{"formula": "Sr2Hg3ZnGa4", "sg": "P-4m2, tetragonal", "xc": "WC", "remark": "doubtful: it includes the strain energy of another functional's geometry", "formation energy [eV atom⁻¹]": -0.62}
{"formula": "W2NbS5Te", "sg": "P3m1", "xc": "LDA", "formation energy [eV atom⁻¹]": -0.91}